Within MACE-MPA-0 (machine-learned potential), the (100) surface of HfGeSe (P4/nmm) (3.7 Å film) is found to have a surface energy of 0.69 J/m2.
Hf2Nb2Zn(110) (#139) (9.4-Å-thick slab) was studied in vdW-DF2 (remark: doubtful: it includes the strain energy of another functional's geometry), where its surface energy equals 1.68 J/m2.
The (10-10) surface of La3PdSn3Ge2 (P-62m) (13.2 Å film) was studied in r²SCAN (remark: doubtful: the reference from which the result counts may be unsound), where its surface energy equals 0.60 J/m2.
Fr2PdBr6(111) (#225) (12.4-Å-thick slab) was studied in PBEsol, where its surface energy equals 0.08 J/m2.
Within LDA, YRh2Ga2(100) (#129) (6.3-Å-thick slab) (remark: doubtful: it includes the strain energy of another functional's geometry) is found to have a surface energy of 1.77 J/m2.
α-Nb2C(010) (#62) (4.6-Å-thick slab) was studied in r²SCAN+SOC (remark: doubtful: it includes the strain energy of another functional's geometry), where its surface energy equals 3.08 J/m2.
Within PET-OMat-S (machine-learned potential), Co2NiGa3(110) (#123) (7.9-Å-thick slab) is found to have a surface energy of 1.31 J/m2.
Within PBEsol, NpFe2Ge2(100) (#139) (4.0-Å-thick slab) (remark: doubtful) is found to have a surface energy of 1.16 J/m2.
Within rigid-ion Morse (force field), Zn2SiO4(100) (#121) (4.7-Å-thick slab) is found to have a surface energy of 1.22 J/m2.
Within r²SCAN, KNO2(010) (#14) (9.5-Å-thick slab) is found to have a surface energy of 0.24 J/m2.
The (110) surface of Co3CuAl4 (P2/m) (4.6 Å film) was studied in r²SCAN+rVV10, where its surface energy equals 1.93 J/m2.
Cr2AlC(11-20) (#166) (5.6-Å-thick slab) was studied in PET-OMat-S (machine-learned potential), where its surface energy equals 2.52 J/m2.
The (100) surface of ScNiC2 (P4/nmm) (8.3 Å film) was studied in PBEsol, where its surface energy equals 2.26 J/m2.
Within MACE-MPA-0 (machine-learned potential), B2 NpAs(110) (9.7-Å-thick slab) is found to have a surface energy of 0.91 J/m2.
Pt5In(100) (#12) (9.2-Å-thick slab) was studied in PET-MAD-S 1.6 (machine-learned potential), where its surface energy equals 1.44 J/m2.
The (100) surface of Hf5TiN5 (C2/m) (9.4 Å film) was studied in HSE06 (remark: doubtful: it includes the strain energy of another functional's geometry), where its surface energy equals 2.94 J/m2.
Within WC, Cs2HfCl4Br2(100) (#12) (19.1-Å-thick slab) (remark: doubtful: it includes the strain energy of another functional's geometry) is found to have a surface energy of 0.08 J/m2.
Within PBEsol, LaYP2(11-20) (#166) (10.2-Å-thick slab) is found to have a surface energy of 1.46 J/m2.
The (010) surface of Ba2Ir2BGe2 (C2/m) (8.6 Å film) was studied in r²SCAN, where its surface energy equals 1.13 J/m2.
MnFe4Ni5(101) (#83) (8.9-Å-thick slab) was studied in r²SCAN+rVV10 (remark: doubtful: it includes the strain energy of another functional's geometry), where its surface energy equals 2.93 J/m2.
Within SevenNet-0 (machine-learned potential), Fe3Al2(100) (#43) (8.6-Å-thick slab) (remark: doubtful: the cells may differ in a second way, such as a distortion that only some of them made, so their differences needn't come from the stated change) is found to have a surface energy of 1.77 J/m2.
Within r²SCAN, the (10-10) surface of Sc2S (P63/mmc) (14.8 Å film) is found to have a surface energy of 1.35 J/m2.
CsYbI3(001) (#62) (16.6-Å-thick slab) was studied in PBEsol, where its surface energy equals 0.20 J/m2.
Zr5Ru(100) (#12) (15.4-Å-thick slab) was studied in r²SCAN+SOC (remark: doubtful: it includes the strain energy of another functional's geometry), where its surface energy equals 1.61 J/m2.
The (100) surface of D022 TaNi3 (I4/mmm) (3.6 Å film) was studied in r²SCAN+rVV10, where its surface energy equals 3.26 J/m2.
Within SevenNet-0 (machine-learned potential), AgZn2GaO4(100) (#121) (12.0-Å-thick slab) is found to have a surface energy of 1.02 J/m2.
SrPd2Ge2(100) (#139) (8.7-Å-thick slab) was studied in optB88-vdW (remark: doubtful: it includes the strain energy of another functional's geometry), where its surface energy equals 1.00 J/m2.
HfIrSn(110) (#216) (11.1-Å-thick slab) was studied in mBEEF (remark: doubtful: it includes the strain energy of another functional's geometry), where its surface energy equals 1.66 J/m2.
The (010) surface of Ta5Co (Cmmm) (19.9 Å film) was studied in PBEsol, where its surface energy equals 2.73 J/m2.
Within PBEsol, the (101) surface of Zr8Au (I4/mmm) (11.6 Å film) is found to have a surface energy of 1.81 J/m2.
TiRu2Ge(110) (#225) (6.4-Å-thick slab) was studied in PBEsol, where its surface energy equals 2.50 J/m2.
ordered Mg0.75Zn0.25O(010) (#8) (6.6-Å-thick slab) was studied in HISS (remark: doubtful: it includes the strain energy of another functional's geometry), where its surface energy equals 1.41 J/m2.